Calculated properties

formula	space group	case	functional	remark	γ_surf [J/m²]
Pd2GeSi	P2_1/m, no. 11	(010) facet, 5.2 Å film	PET-OMat-S (machine-learned potential)	-	1.03
InGa2As3	Imm2, no. 44	(100) facet, 4.1 Å film	SevenNet-0 (machine-learned potential)	-	0.38
TiNbN2	I4_1/amd, no. 141	(001) facet, 10.7 Å film	DFT (PBEsol)	-	1.40
Ba3LaAs2	Immm	(100) surface, 9.3 Å film	r2SCAN meta-GGA	-	0.37
o-HfO2	Pca2_1, no. 29	(100) facet, 7.8 Å film	r2SCAN meta-GGA	doubtful: it includes the strain energy of another functional's geometry	1.54
Sc2AlN3	I4/mmm, no. 139	(001) facet, 13.0 Å film	DFT-LDA	doubtful: it includes the strain energy of another functional's geometry	1.26
HfTiC2	Pmmn, no. 59	(010) facet, 9.1 Å film	PET-OMAD-S (machine-learned potential)	-	1.89
ZrSiO4	I4_1/amd, no. 141	(110) facet, 4.7 Å film	r2SCAN meta-GGA	-	1.42
WMo4	I4/m, no. 87	(110) facet, 4.9 Å film	EAM (force field)	-	2.48
Hg2Zn3S4Se	R3m	(11-20) surface, 4.0 Å film	DFT (PBE)	doubtful: it includes the strain energy of another functional's geometry	0.25
Fe2As	P4/nmm	(001) surface, 17.3 Å film	PET-OMat-S (machine-learned potential)	-	0.74
Ga5P3As2	I-4m2, no. 119	(100) facet, 5.9 Å film	DFT (PBE)	-	0.71